DFT results

1. Ga4As3P (Cm): PET-OMAD-S (machine-learned potential) volume 22.0 Å³ per atom
2. ZnCu2Cl4 (I-42m), at 16 GPa: DFT-r2SCAN lowest optical phonon at the zone centre (negative if imaginary) 26.34 cm⁻¹, mean electronic relative permittivity 4.348, long-wavelength refractive index (mean over directions) 2.085, birefringence (extraordinary less ordinary index) 0.006
3. AuCu4Pd (F-43m): PET-OMat-S (machine-learned potential) bulk modulus 141 GPa
4. Mg3HgZn2S2Se4 (P1): DFT-r2SCAN density 4.465 g/cm³, mean distance to the nearest neighbour 2.440 Å, lattice constant a 7.088 Å, lattice constant b 7.089 Å, lattice constant c 7.116 Å, mean distance from Mg to its 4 nearest neighbours 2.533 Å
5. Ta2Si3C5 (P3m1), -0.75% uniaxial strain along [0001]: DFT (LDA) density of states within about 0.2 eV of the Fermi level 0.302 states/eV per atom
6. CsMgAgS2 (Cmme): DFT-PBEsol (remark: without LO-TO splitting) highest zone-center phonon 382 cm⁻¹
7. In2AlGaSe4 (I-42m), on the lattice of In2AlGaTe4: DFT-PBEsol (remark: without LO-TO splitting) highest zone-center phonon 335 cm⁻¹
8. NbRh2Al (P4/mmm): DFT-r2SCAN density of states within about 0.2 eV of the Fermi level 0.509 states/eV per atom, mean Fermi velocity 6.022 10⁵ m/s
9. Co4Ni2Al3In3 (I4/mmm): HISS (remark: doubtful) energy of mixing from Co2NiAl3 and Co2NiIn3 in the P4/mmm structure 29.73 meV/atom
10. HfZrS3Te (Cm), -0.75% biaxial strain in the (100) plane: r²SCAN+D3(BJ) energy relative to the unstrained cell 1.303 meV/atom, mean in-plane stress, positive in tension -1.061 GPa
11. Ti5MoN6 (P-3m1): DFT-PBEsol (remark: without LO-TO splitting) highest zone-center phonon 604 cm⁻¹
12. PbRe2O6 (P-31m): DFT-HSE06 volume 14.2 Å³ per atom